With r2SCAN molecular dynamics, we obtain for the recoil ejection of Br from the surface of Br-modified Cu(111) (1.5 Br nm⁻² added to the bare surface) (individual trajectory of bromine recoiling perpendicularly outward from the very top of the slab, initial kinetic energy 3.488 eV, 3 Br–Cu bonds to the surface, 0 K, 0.66 nm² cell) a kinetic energy of the Br along the normal (at 21.04 fs) of 2.84 eV, a kinetic energy of the Br along the normal (at 39.23 fs) of 2.11 eV, a kinetic energy of the Br along the normal (at 65.46 fs) of 1.34 eV, a kinetic energy of the Br along the normal (at 92.57 fs) of 0.90 eV and a kinetic energy of the Br along the normal (at 134.42 fs) of 0.60 eV. With transition-state theory on ωB97M-V//r2SCAN+rVV10, we obtain for ethanol adsorbed on AlN(0001) with 75% of the surface Al atoms bearing NH₂ and 25% bearing NH₃ (in-plane cell area 1.00 nm²) (remark: not checked against measurements; the polar slab has an unscreened field) a Arrhenius activation energy of molecular desorption (250 °C) of 0.35 eV, a log10 of the rate constant of molecular desorption in s⁻¹ (150 °C) of 12.0 and a log10 of the rate constant of molecular desorption in s⁻¹ (250 °C) of 12.8. With HSE06, we obtain for a-Al₂O₃/a-InGa₃Zn₂O₈ interface with a nearby oxygen vacancy (d = 1.6 Å from interface 2 into a-InGa₃Zn₂O₈, first shell 1 Ga / 2 Zn) (remark: one site in one model; a metastable level; the glass itself may hold the carrier; this method missed its lab check; includes rebonding) a vertical level above valence band of amorphous InGa3Zn2O8 (charge +1 to 0) of 3.49 eV, a relaxation energy after the vertical transition (charge +1 to 0) of 0.91 eV, a vertical level above valence band of amorphous InGa3Zn2O8 (charge 0 to +1) of 0.99 eV, a relaxation energy after the vertical transition (charge 0 to +1) of 1.59 eV and a mass-weighted displacement ΔQ between the charge states (+1/0) of 7.0 amu^½ Å. With r2SCAN molecular dynamics, we obtain for one impact of a neutral 5 eV H atom on adsorbate-free W(110) (θi = 0° from the normal, aim point 0.1 Å off the topmost W, impact parameter b = 0.10 Å (top W) and 1.48 Å (W, 2.1 Å deep), T_slab = 0 K, depth = 0 at the topmost host atom, positive downward) (remark: one trajectory, not a mean; leaves out the loss to the electrons, which may be larger) a gain in potential energy (at 10.5 fs) of -1.05 eV and a gain in potential energy (at 50.5 fs) of 0.06 eV. With harmonic transition-state theory on RPBE//rev-vdW-DF2, we obtain for the reaction NH2* → NH* + H* on N/Ti-terminated TiN(100) a log10 of the forward rate constant in s⁻¹ (200 °C) of -4.2, a log10 of the forward rate constant in s⁻¹ (300 °C) of -1.3, a log10 of the forward rate constant in s⁻¹ (400 °C) of 0.7 and a log10 of the backward rate constant in s⁻¹ (300 °C, per site at unit coverages) of 7.3. Calculations on the reaction of Sn(OH)₃(OGa(OH)₂(H₂O)) with HF in water to yield GaF(OH)₂(H₂O) and Sn(OH)₄ (1 M in pure H2O, no dissociation, no explicit solvent waters) with LC-ωPBE-D3(BJ)/SMD//B3LYP-D4 (remark: checked against only a few measurements; the continuum hydrates HF too weakly) yield a Gibbs energy of reaction at 25 °C of -42.7 kJ/mol. Calculations on Ge in place of one Sc atom 2.6 Å below the Sc-terminated ScSi(010) surface (axes c < a < b) with BEEF-vdW on rescaled rev-vdW-DF2 geometries (remark: the same calculation in rev-vdW-DF2 missed its lab check on pure metals; run without spin, though it may be magnetic) yield a substitution energy (Ge taken from solid Ge, Sc returned to solid Sc) of 2.96 eV. With a collision-limit estimate on CCSD(T)//PBE0-D3(BJ), we obtain for the gas-phase reaction RhCl(CO)2 → Rh(CO)2 + Cl (remark: not checked against measurements) a log10 of an upper bound on the high-pressure rate constant in s⁻¹ (200 °C) of -23.1, a log10 of an upper bound on the high-pressure rate constant in s⁻¹ (300 °C) of -16.1 and a log10 of an upper bound on the high-pressure rate constant in s⁻¹ (400 °C) of -11.2. Calculations on the cleavage of adsorbed CH₂CH into adsorbed C₂H₂ and one H adatom on the Si-terminated (021) face of TiSi₂ in the C49 structure (lattice constants ordered a < c < b) with RPBE//rev-vdW-DF2 (remark: not checked against measurements) yield a reaction energy (each species adsorbed separately) of 0.23 eV. With r²SCAN, we obtain for polar Pca2₁ HfO₂ containing B on 12.5% of cation sites together with compensating O-site vacancies on 3.12% of O sites (zero stress, single Hf₂₈B₄O₆₂ SQS, homogeneous polarization switching via Pbcm, O ions crossing the cation planes) (remark: not checked against measurements) a switching barrier of 240.2 meV per formula unit, an energy of the reversed state relative to the start, with the dopants left in place of -9.7 meV per formula unit and a spontaneous polarization (half the charge switched along c) of 80.2 μC/cm². Calculations on the dipolar dissociation (DD) channel e⁻ + Mg(NCO)₂ → [NCO]⁻ + [Mg(NCO)]⁺ + e⁻ (gas phase) with PBE0-D3(BJ)//ωB97X-D3(BJ) (remark: not checked against measurements) yield a thermochemical threshold energy at 0 K of 9.07 eV. Calculations on the gas-phase dissociation Zr(allyl)Cl3⁺ → Zr(allyl)Cl2⁺ + Cl with ωB97M-V//ωB97X-D3(BJ) (remark: not checked against measurements) yield a dissociation energy at 0 K of 2.83 eV. Calculations on a free-standing [100] NW (diameter 0.83 nm) of IrAl (Pm3̄m) (periodic Al₆Ir₆ cell of 12 atoms, current parallel to the wire, at 300 K) with PBEsol + non-self-consistent spin-orbit coupling on rescaled r2SCAN geometries (remark: not checked against measurements) yield a ballistic conductance (Fermi level shifted by -0.2 eV) of 6.43 G₀, a ballistic conductance (Fermi level shifted by -0.1 eV) of 6.11 G₀, a ballistic conductance (Fermi level shifted by +0.1 eV) of 5.22 G₀ and a ballistic conductance (Fermi level shifted by +0.2 eV) of 5.04 G₀. Calculations on polar Pca2₁ Hf₀.₅Zr₀.₅O₂ containing Ca on 3.12% of cation sites together with compensating O-site vacancies on 1.56% of O sites ((001) thin film under -1% epitaxial strain, equal biaxial, one Zr₁₆Hf₁₅CaO₆₃ SQS supercell, single-domain, Cartesian 1 along the longest lattice vector of the polar cell, 3 along +P with fluorite as the zero of polarization) with LDA (remark: not checked against measurements) yield an elastic constant C44 of 87 GPa, an elastic constant C55 of 92 GPa and an elastic constant C66 of 130 GPa. Calculations on the complexation of aqueous [B(OH)₃] by C₆H₆O₂ to form [B(C₆H₅O₂)(OH)₂] with loss of H₂O (ligand, in any protonation state: catecholate) with r2SCAN-D4/SMD//B3LYP-D4 with no outer waters (remark: not checked against measurements, and ωB97M-V/SMD's mean absolute error on binding constants is 8.1 log units) yield a log10 of the equilibrium constant at 25 °C of -4.8. Calculations on In-doped wurtzite AlN with In on 16.7% of cation sites ((0001) growth plane, -2% biaxial strain, disorder represented by a single quasi-random Al₄₀In₈N₄₈ supercell) with HSE06 on r2SCAN+rVV10 geometries (remark: this method missed its lab check) yield a computed band gap (counting any defect levels) of 4.28 eV.